DFT results

formula, symmetry, system, method, N(E) within ~0.2 eV of EF [states/eV per atom]
tetragonal Hf2NbGa, P4/mmm, "(110)-oriented surface, 4.9-Å-thick slab", BEEF-vdW, 1.202
tetragonal HfNb2Ga2, P4/mbm, "(100)-oriented surface, 14.0-Å-thick slab", vdW-DF-C09, 0.921
monoclinic Bi3Te2Se2, C2/m, -, PBEsol, 0.374
Ag7Cu, Cmmm, "(100) surface, 15.5 Å film", HSE06, 0.225
Lu2BiO2, -, "(101) film, about 7 Å thick (on the ordered crystal's own axes), with Sc for the outermost Lu", HSE06, 0.194
indium(II) selenide (InSe), -, "(001)-oriented film, approx. thickness 9 Å, Pb instead of the outermost In", r²SCAN, 0.262
NiAl5, -, "(110)-oriented film, approx. thickness 8 Å, Cu instead of the outermost Al", LDA, 0.399
tetragonal HfTaGe, I4/mmm, -, HSE06, 0.326
Sc3GaO, Cmcm, -, r2SCAN+D3(BJ)-ATM, 0.655
orthorhombic Sc2ZrN3, Immm, "(001)-oriented surface, 19.1-Å-thick slab", HSE12s, 0.238
orthorhombic dihafnium nitride (Hf2N), Pnnm, -, r2SCAN+D3(BJ)-ATM, 0.387
monoclinic RuNiGeSi, P21, "(001)-oriented surface, 4.6-Å-thick slab", r²SCAN, 0.377
hexagonal ScAgGa, P-62m, "(10-10)-oriented surface, 6.4-Å-thick slab", HSE06, 0.667
AgCu2, P3112, -, HSE06, 0.194
tetragonal Nb3Ru4Al, P4/mmm, "(110)-oriented surface, 4.3-Å-thick slab", HSE06, 0.672
SrPd2Sb2, -, "(100)-oriented film, approx. thickness 14 Å, Cu instead of the outermost Pd", r²SCAN, 0.402